Simulation summary

| Compound | Symmetry | Functional | Result |
|---|---|---|---|
| SbSe2 | C2/m, No. 12 | PBEsol, with the gap widened to HSE06's | electronic permittivity with the gap widened to HSE06's 14.6; static permittivity with the gap widened to HSE06's 77.5 |
| Sc3ZrO (scandium zirconium oxide) | Cm, No. 8 | DFT (r2SCAN) | energy of formation -1.26 eV/atom |